Q: What does DFT-PBEsol give for rhombohedral Zn$_3$Cd$_4$S$_7$ [No. 160]?
A: The frequency of the lowest Γ-point optical mode (negative values denote imaginary frequencies) is 25.67 cm⁻¹.

Task: estimate the DFT (r2SCAN) result for monoclinic AuAg$_5$Mg$_3$Ca$_3$ [No. 8].
Answer: calculated band gap 0.0 eV

Q: What does DFT (LDA) give for RbYSeTe [R3m]?
A: The ΔH$_f$ is -1.7 eV per atom.

Task: estimate the DFT-PBEsol result for tetragonal BiLaO$_2$Cl$_2$ [No. 99].
Answer: electron effective mass m* 0.30 m_0

Task: estimate the PET-OMAD-S (machine-learned potential) result for Ca2GaAl [Cmcm] (remark: without LO-TO splitting).
Answer: highest optical phonon frequency at Γ 317 cm⁻¹

Q: What does DFT (LDA) give for trigonal SnPb$_2$STe$_2$ [No. 156] (+0.8% biaxial strain in the (0001) plane)?
A: The V/N is 29 A^3/atom.

Q: What does DD-r2SCANH give for trigonal PdRb$_2$F$_6$ [No. 164]?
A: The calculated smallest direct gap is 7.456 eV.

Task: estimate the DFT-PBEsol result for tetragonal Zn$_2$Hg$_2$MgSe$_5$ [No. 119].
Answer: frequency of the lowest Γ-point optical mode (negative values denote imaginary frequencies) 21.94 cm⁻¹